According to HSE06 on r2SCAN geometries, a Zn atom (neighbours O at 1.94, 1.97 and 2.10 Å; nearest metal Ga at 2.76 Å; 4.22 Å from the defect) at an O vacancy holding one H (charge 0; as H on metal; the missing O was bonded to 3 In; nearest metals In at 2.2 Å, In at 2.3 Å, In at 2.4 Å, Zn at 3.2 Å and In at 3.7 Å) in amorphous InGaZnO4 of low density (4.75 g/cm³) (remark: not checked against measurements; a learned potential made the glass; it may ionize in a larger cell; the isotropic part lacks core polarization; this form is never the stable one in HSE06) has an isotropic ⁶⁷Zn hyperfine coupling of 482 MHz, a principal ⁶⁷Zn hyperfine value (smallest in size) of 470 MHz, a principal ⁶⁷Zn hyperfine value (middle in size) of 472 MHz and a principal ⁶⁷Zn hyperfine value (largest in size) of 503 MHz.